| compound | symmetry | theory | result |
|---|---|---|---|
| TiIrPtAl | I-4m2 | r2SCAN | electric field gradient Vzz at Ir -7.67 ×10²¹ V/m²; EFG asymmetry parameter η at the Ir site 0.00 |
| CaAuZnSi2 | I-4m2 | r2SCAN | electric field gradient Vzz at Au -12.5 ×10²¹ V/m²; EFG asymmetry parameter η at the Au site 0.00 |
| CeInOSe2 | P4/nmm | r2SCAN | electric field gradient Vzz at In -12.3 ×10²¹ V/m²; EFG asymmetry parameter η at the In site 0.01; absolute value of eQV_zz/h at the indium nucleus 229 MHz; highest In NQR frequency 38.2 MHz; electric field gradient Vzz at O 0.52 ×10²¹ V/m²; EFG asymmetry parameter η at the O site 0.17 |
| Y3RhIr2Zn3 | P-62m | r2SCAN | electric field gradient Vzz at Ir 21.1 ×10²¹ V/m²; EFG asymmetry parameter η at the Ir site 0.00 |
| Ti4WIr | P-3m1 | r2SCAN | electric field gradient Vzz at W -5.59 ×10²¹ V/m²; electric field gradient Vzz at Ir -6.13 ×10²¹ V/m²; EFG asymmetry parameter η at the Ir site 0.00; absolute value of eQV_zz/h at the iridium nucleus 121 MHz; highest Ir NQR frequency 60.5 MHz |
| CaHfTaIr2 | I-4m2 | r2SCAN | electric field gradient Vzz at Hf 27.6 ×10²¹ V/m² |
| AuTeCl | P21/c | r2SCAN+rVV10 | electric field gradient Vzz at Au 18.9 ×10²¹ V/m²; EFG asymmetry parameter η at the Au site 0.15; absolute value of eQV_zz/h at the gold nucleus 250 MHz; highest Au NQR frequency 126 MHz |
| Ni3IrZn4 | Pmmm | r2SCAN | electric field gradient Vzz at Ir -0.95 ×10²¹ V/m²; EFG asymmetry parameter η at the Ir site 0.66; absolute value of eQV_zz/h at the iridium nucleus 18.8 MHz; highest Ir NQR frequency 10.0 MHz |
| MnCu2Au2 | C2/m | r2SCAN | electric field gradient Vzz at Au -6.46 ×10²¹ V/m²; EFG asymmetry parameter η at the Au site 0.04; absolute value of eQV_zz/h at the gold nucleus 85.4 MHz; highest Au NQR frequency 42.7 MHz |
| La2Ir4ZnAs3 | P-4m2 | r2SCAN | electric field gradient Vzz at Zn -0.13 ×10²¹ V/m² |
| Pt2MnGa | I4/mmm | r2SCAN | electric field gradient Vzz at Pt 8.40 ×10²¹ V/m²; EFG asymmetry parameter η at the Pt site 0.00 |
| NiAuAl4 | P4/mmm | r2SCAN | electric field gradient Vzz at Au -16.6 ×10²¹ V/m²; EFG asymmetry parameter η at the Au site 0.00; absolute value of eQV_zz/h at the gold nucleus 220 MHz; highest Au NQR frequency 110 MHz |
| Ba2AuBi2 | C2/m | r2SCAN+rVV10 | electric field gradient Vzz at Au 33.8 ×10²¹ V/m²; EFG asymmetry parameter η at the Au site 0.40; absolute value of eQV_zz/h at the gold nucleus 447 MHz; highest Au NQR frequency 229 MHz |
| IrBr2Cl2 | P2/m | r2SCAN+rVV10 | electric field gradient Vzz at Ir -12.2 ×10²¹ V/m²; EFG asymmetry parameter η at the Ir site 0.08; absolute value of eQV_zz/h at the iridium nucleus 241 MHz; highest Ir NQR frequency 120 MHz |
| ScNiPt4Ga2 | P4/mmm | r2SCAN | electric field gradient Vzz at Pt 11.5 ×10²¹ V/m²; EFG asymmetry parameter η at the Pt site 0.20 |
| CaAuAl | P4/nmm | r2SCAN | electric field gradient Vzz at Au 3.26 ×10²¹ V/m²; EFG asymmetry parameter η at the Au site 0.00 |
| Ca2Pt6SiB | R-3m | r2SCAN | electric field gradient Vzz at Pt -22.4 ×10²¹ V/m²; EFG asymmetry parameter η at the Pt site 0.00 |
| Sr2PdAuGa4 | Amm2 | r2SCAN | electric field gradient Vzz at Au -13.5 ×10²¹ V/m²; EFG asymmetry parameter η at the Au site 0.98 |
| BaMgPtGa2 | Imm2 | r2SCAN | electric field gradient Vzz at Pt 24.0 ×10²¹ V/m²; EFG asymmetry parameter η at the Pt site 0.03 |
| SrIrIn3Ga | Pmma | r2SCAN | electric field gradient Vzz at Ir -2.99 ×10²¹ V/m²; EFG asymmetry parameter η at the Ir site 0.81 |
| Sc2Ir3PtSi4 | P-4m2 | r2SCAN | electric field gradient Vzz at Pt 9.99 ×10²¹ V/m²; EFG asymmetry parameter η at the Pt site 0.00 |
| C16H6AuCuF10N2 | P1 | r2SCAN+rVV10 | electric field gradient Vzz at Au -92.0 ×10²¹ V/m²; EFG asymmetry parameter η at the Au site 0.06 |
| Sr5Au2Sn | I4/mcm | r2SCAN | electric field gradient Vzz at Au -11.1 ×10²¹ V/m²; EFG asymmetry parameter η at the Au site 0.60; absolute value of eQV_zz/h at the gold nucleus 146 MHz; highest Au NQR frequency 77.3 MHz |
| HfZrTiIr | Imm2 | r2SCAN | electric field gradient Vzz at Ir 20.5 ×10²¹ V/m²; EFG asymmetry parameter η at the Ir site 0.07; absolute value of eQV_zz/h at the iridium nucleus 405 MHz; highest Ir NQR frequency 203 MHz |
| Ba2AuSi2 | C2/m | r2SCAN | electric field gradient Vzz at Au 47.8 ×10²¹ V/m²; EFG asymmetry parameter η at the Au site 0.12; absolute value of eQV_zz/h at the gold nucleus 632 MHz; highest Au NQR frequency 317 MHz |
| Ba5In | C2/m | r2SCAN | electric field gradient Vzz at In 2.88 ×10²¹ V/m²; EFG asymmetry parameter η at the In site 0.89; absolute value of eQV_zz/h at the indium nucleus 53.8 MHz; highest In NQR frequency 8.37 MHz |
| CuAuSe4 | P2/c | r2SCAN | electric field gradient Vzz at Au 22.2 ×10²¹ V/m²; EFG asymmetry parameter η at the Au site 0.40 |
| Ba3AuGa | Fmmm | r2SCAN | electric field gradient Vzz at Au -15.1 ×10²¹ V/m²; EFG asymmetry parameter η at the Au site 0.84; absolute value of eQV_zz/h at the gold nucleus 200 MHz; highest Au NQR frequency 111 MHz |
| K2IrCuH6 | P-3m1 | r2SCAN | electric field gradient Vzz at Ir 0.31 ×10²¹ V/m²; EFG asymmetry parameter η at the Ir site 0.00 |
| Cu4AuGa | Pmmn | r2SCAN | electric field gradient Vzz at Au 6.54 ×10²¹ V/m²; EFG asymmetry parameter η at the Au site 0.30; absolute value of eQV_zz/h at the gold nucleus 86.5 MHz; highest Au NQR frequency 43.9 MHz |
| FeN2Se2 | C2/m | r2SCAN+rVV10 | electric field gradient Vzz at Se -11.1 ×10²¹ V/m²; EFG asymmetry parameter η at the Se site 0.65 |
| Ce6B2C3Br3 | P2/m | r2SCAN | electric field gradient Vzz at B -1.59 ×10²¹ V/m²; EFG asymmetry parameter η at the B site 0.14; absolute value of eQV_zz/h at the boron nucleus 1.56 MHz; highest B NQR frequency 0.784 MHz |